First-principles data

rev-vdW-DF2 gives chd adsorbed on Mo(110) precovered with 10.7 CO per nm² (1.12 nm² cell, chd: 1,3-cyclohexadiene) a net Bader charge on the adsorbate of 0.38 e, a work function change on adsorption of -1.18 eV and a highest harmonic wavenumber of the adsorbate of 3103 cm-1.

rev-vdW-DF2 predicts that adsorbed SiH3SiH2 on Ru(0001) bearing 1.3 preadsorbed 1,1,1,5,5,5-hexafluoroacetylacetonate (hfac) groups per nm² (1.59 nm² cell, hfac: hexafluoroacetylacetonate) (remark: a bond is so stretched that an adsorbate may be little more than its pieces; an adsorbed state may be short-lived) has a net Bader charge on the adsorbate of 0.70 e, a work function change on adsorption of -0.24 eV and a highest harmonic wavenumber of the adsorbate of 2143 cm-1.

rev-vdW-DF2 gives CH2C(C)OH on Ir(100) a net Bader charge on the adsorbate of -0.27 e, a work function change on adsorption (one adsorbate per 1.19 nm²) of -0.47 eV and a highest harmonic wavenumber of the adsorbate of 3444 cm-1.

r2SCAN+rVV10 gives SiMe2(NMe2)2 adsorbed on aminated monoclinic HfO2(001), with 3.8 bridging NH2 and 3.8 bridging OH per nm² (coverage 0.95 per nm², intact) (remark: the surface is metastable, as it has a lower form) a net Bader charge on the adsorbate of 0.00 e and a vacuum level shift on adsorption of -0.24 eV.

r2SCAN+rVV10 gives CF4 adsorption on GaN(0001) covered by OH on 0.75 and H2O on 0.25 of the top Ga atoms (adsorbed as the whole molecule, 0.95 per square nanometre) (remark: the slab has an unscreened polarization field; the surface is metastable, as it has a lower form) a net Bader charge on the adsorbate of -0.01 e and a vacuum level shift on adsorption of 0.01 eV.

rev-vdW-DF2 predicts that SiHCl2 adsorbate on Ni/Si-terminated NiSi(111) with a preadsorbed iPr-amd density of 1.3 nm⁻² (1.54 nm² cell, iPr-amd: N,N'-diisopropylacetamidinate) has a net Bader charge on the adsorbate of -0.35 e, a work function change on adsorption of 0.25 eV and a highest harmonic wavenumber of the adsorbate of 2125 cm-1.